DFT results

| Formula | Method | Remark | Result |
|---|---|---|---|
| amorphous Sb22Ge17S37Se24 | r2SCAN+rVV10 | a learned potential made the glass | density 4.063 g cm⁻³; Young's modulus E 18.7 GPa; average coordination number Z 2.58; bond length (mean) 2.431 Å; formation energy relative to the pure elements -0.218 eV per atom |
| amorphous Hf0.51Al0.2Y0.15La0.14Ox | r2SCAN with HSE06's shift | a learned potential made the glass | calculated Tauc band gap 5.63 eV; n at 633 nm 1.995 |